Calculated properties

LDA gives Pb₂ZrNbO₆ (P4/mmm) a density of states within about 0.2 eV of the Fermi energy of 0.449 states/eV per atom. PBE predicts that Nd₂FeO₄ (I4/mmm) (remark: doubtful) has a density of states within about 0.2 eV of the Fermi energy of 0.747 states/eV per atom and a spin polarization near the Fermi level of 46.06 %. LDA (VWN) gives WMo (Cmmm) ([001] axis strained by +1.6%, remaining dimensions unchanged) a density of states within about 0.2 eV of the Fermi energy of 0.570 states/eV per atom and an avg. Fermi velocity v_F of 7.525 10⁵ m/s. PBE gives WCu (R-3m) a density of states within about 0.2 eV of the Fermi energy of 0.617 states/eV per atom and an avg. Fermi velocity v_F of 5.744 10⁵ m/s.